Calculated properties

1. tungsten sulfide WS2, 2D slab, +3.2% in-plane uniaxial strain perpendicular to the shortest lattice vector, other dimensions fixed: PBE lowest zone-center optical phonon frequency (negative if imaginary) 278.2 1/cm
2. Mn-Co-Ni compound MnCoNi2 (Pmmm), uniaxially strained by -3.6% along [100]: r²SCAN density of states within about 0.4 eV of the Fermi energy 0.901 states/eV per atom, largest local spin magnetic moment μ_spin 3.402 μB
3. ordered In0.5Ga0.5S0.5Se0.5 (P-3m1), +3.6% (0001) biaxial strain: PBE+D3(BJ) (remark: without LO-TO splitting) highest-frequency Γ mode without LO–TO splitting 279 1/cm
4. hafnium tungsten vanadium oxide HfWV2O8 (Cmmm), spin-polarized, FM: HSE06 magnetization M 0.33 Bohr magnetons per atom
5. Pb3Sn2S2Se3 (R3m): PBEsol cell length a 4.212 Å, length of lattice vector c 51.58 Å, volumetric mass density 7.292 g/cm³, average nearest-neighbor distance ⟨d_NN⟩ 2.962 Å, shortest bond length from S to its first coordination sphere 2.889 Å, longest center-to-vertex distance in the S coordination polyhedron 2.969 Å
6. tin zinc sulfide SnZnS2 (P4/mmm): PBE mean Fermi speed 6.881 10⁵ m/s
7. Mn-Pd-Zn compound Mn2PdZn (P4/mmm): PBE (remark: not the ground state) magnetization M 1.94 Bohr magnetons per atom
8. cadmium manganese selenide CdMnSe2 (Cm), -1.6% (010) biaxial strain: LDA magnetization M 0.00 Bohr magnetons per atom
9. ordered Hf0.5Zr0.5SnSe4 (C2): PBE conduction-band effective mass 0.64 m_e
10. molybdenum phosphide MoP (P-6m2), -1.5% (0001) biaxial strain: PBE lowest zone-center optical phonon frequency (negative if imaginary) 405.1 1/cm
11. cobalt manganese oxide Co5MnO12 (C2/m): r²SCAN density of states within about 0.4 eV of the Fermi energy 0.409 states/eV per atom, spin polarisation near the Fermi level -87.41 %, largest local spin magnetic moment μ_spin 2.552 μB
12. MgZr3 (Pm-3m): CHGNet 0.3.0 (machine-learned potential) longitudinal sound velocity v_l (polycrystalline) 3.974 km s⁻¹, v_t (polycrystal) 1.183 km s⁻¹, Debye temperature from elastic wave velocities 142.1 K
13. A-type La2O3, uniaxially strained by +2% along [0001]: PBE+D3(BJ) conduction-band effective mass 1.47 m_e
14. Ni4SiV3 (Pm): PBEsol density of states within about 0.2 eV of the Fermi energy 1.147 states/eV per atom, spin polarisation near the Fermi level -6.49 %, largest local spin magnetic moment μ_spin 0.469 μB
15. ordered Ge0.25Si0.75 (P-4m2), -1.5% (100) biaxial strain: PBEsol (remark: doubtful: the gap is so narrow that the bands may be crossed or inverted) calculated bandgap energy 0.13 eV
16. TaNbAl6 (P-6m2): optB88-vdW density of states within about 0.2 eV of the Fermi energy 0.476 states/eV per atom
17. B8 BaO: r²SCAN lowest zone-center optical phonon frequency (negative if imaginary) 79.13 1/cm, ⟨ε_∞⟩ 4.178, directionally averaged long-wavelength refractive index 2.044, n_e − n_o 0.046 [experiment: BaO (rock-salt, Fm-3m): refractive index 1.98 (at 589 nm); BaO (rocksalt, Fm-3m): electronic permittivity 3.83]
18. lithium bismuth niobium oxide Li2BiNbO6 (R-3): MACE-MPA-0 (machine-learned potential) lowest zone-center optical phonon frequency (negative if imaginary) 118.7 1/cm
19. NbSnS4 (C2/m), +0.8% biaxial strain in the (100) plane: PBE+D3(BJ) longest center-to-vertex distance in the S coordination polyhedron 2.646 Å, strain component in the direction normal to (100) -0.688 %
20. Ru2BSb (P21): r²SCAN (remark: doubtful: it includes the strain energy of another functional's geometry) formation energy 0.17 eV atom⁻¹
21. ScGe2NbO6 (Amm2), -3% (001) biaxial strain: PBE strain energy E_s 14.78 meV atom⁻¹, average in-plane stress (tensile positive) -5.549 GPa
22. Sc2CS (P3m1): PET-OMAD-S (machine-learned potential) bulk modulus 81 GPa
23. ordered Sc0.25Ga0.375Al0.375N (Pm): PBE directionally averaged hole effective mass (harmonic mean) 0.673 m_e
24. ordered Hg0.25Zn0.75Te (Amm2), uniaxially strained by -1% along [010]: PBEsol conduction-band effective mass 0.05 m_e